DFT results

Task: estimate the r²SCAN result for Cs3PbLa4Ta5O21 (P1).
Answer: formation energy from the elements -3.09 eV/atom